Calculated properties

When Ti3Mo5N8 (Pmm2) is calculated with PET-MAD-S 1.6 (machine-learned potential), the volume is 10 Å³ per atom.